Computed values

When IrOsSbTeSeS (space group P21, monoclinic) is calculated with r2SCAN+rVV10, the volume is 19 Å^3/atom.